DFT results

We ran MACE-MPA-0 (machine-learned potential) on the (101) surface plane of Nb<sub>4</sub>BSi (space group P4/mcc) (d<sub>slab</sub> = 3.8 Å) and found that its specific surface energy is 2.41 J/m^2.